When spinel Ni₂CoO₄ (Fd3̄m) is calculated with r2SCAN+U, the ΔEf is -1.13 eV/atom.